Simulation summary

Compound	Space group	System	Method	(+2/+1) charge transition level above the VBM [eV]	(+2/+1) charge transition level below the CBM [eV]
cubic BAs	F-43m	Br on the As site	hybrid DFT (HSE06)	0.63	1.20